| crystal | space group | functional | result |
|---|---|---|---|
| orthorhombic MgFe$_2$Al$_{10}$ | Cmcm | r²SCAN | nearest neighbours (Fe–Al) 2.48 Å; nearest neighbours (Al–Al) 2.56 Å; nearest neighbours (Mg–Al) 3.03 Å |
| orthorhombic Ti$_5$Mo$_2$Rh | Pbam | r²SCAN | states at the Fermi level per eV per atom of its element (Ti 3d) 0.83; states at the Fermi level per eV per atom of its element (Mo 4d) 0.41; states at the Fermi level per eV per atom of its element (Rh 4d) 0.17 |
| monoclinic Sc$_2$V$_4$Si$_3$C$_3$ | C2/c | r²SCAN | interband ε2 (3 eV) 14; interband ε2 (5 eV) 14 |
| orthorhombic PrNi$_2$In | Pmma | r²SCAN | absorption of a small sphere in water (400 to 700 nm) 18 μm²/μm³; absorption of a small sphere in water (700 to 1350 nm) 5.4 μm²/μm³ |